DFT results

Compound	Space group	Case	Method	Remark	Surface energy σ [J/m^2]	expt.
TaVMo	#129	(1 0 0) surface plane, 7.8 Å film	r²SCAN	-	2.95	-
Zr₂MnRh	#123	(1 1 0) surface plane, 6.8 Å film	r²SCAN	doubtful	1.66	-
VPt₇	#139	(1 0 0) surface plane, 5.8 Å film	r²SCAN	-	2.22	-
Nb₂VWC₃	#160	(112̄0) surface plane, 6.1 Å film	r2SCAN+SOC	doubtful: it includes the strain energy of another functional's geometry	2.93	-
SmCo₂Ge₂	#139	(1 0 1) surface plane, 11.0 Å film	MACE-MPA-0 (machine-learned potential)	-	1.59	-
HfTi2Si2	P4/mbm	(100) surface, 10.3 Å film	HSE06	doubtful: it includes the strain energy of another functional's geometry	2.58	-
LiBaBi	#194	(112̄0) surface plane, 5.0 Å film	HSE06	-	0.52	-
Ni2AuAgSn4	C2/m	(010) surface, 10.2 Å film	PBEsol	-	1.08	-
ordered Hf₀.₅Ti₀.₅B₂	#119	(1 0 0) surface plane, 6.4 Å film	PBEsol	-	4.01	-
SrCa₃Rh	#2	(0 0 1) surface plane, 14.1 Å film	r²SCAN	-	0.47	-
LuAuIn	#189	(101̄0) surface plane, 13.3 Å film	PBEsol	-	1.43	-
IrRhCo₂	#119	(1 0 0) surface plane, 3.6 Å film	PBEsol	-	2.89	-
Sc₆Se₅S	#12	(0 1 0) surface plane, 5.7 Å film	SevenNet-l3i5 (machine-learned potential)	-	0.64	-
Sc₂Cu₂Zn₃	#12	(1 0 0) surface plane, 12.5 Å film	HSE06	doubtful: it includes the strain energy of another functional's geometry	1.39	-
platinum	-	(3 1 1) surface plane, 7.1 Å film	MEAM (force field)	-	2.15	Pt (Fm-3m): mean surface energy 2.28 J/m² (polycrystal)
calcium iridate	#62	(0 0 1) surface plane, 7.9 Å film	HISS	doubtful: it includes the strain energy of another functional's geometry	1.81	-